DFT results

crystal; symmetry; system; method; work function [eV]
SrPdIn₂ (010); Cmcm; -; r2SCAN meta-GGA; 2.62
TaWB; Cmcm; (111) surface; r2SCAN meta-GGA; 4.76
ThSn₂ (131); Cmcm; -; r²SCAN+rVV10; 3.89
Ca₈Ni (110); Fm3̄m; no spin; r2SCAN meta-GGA; 2.79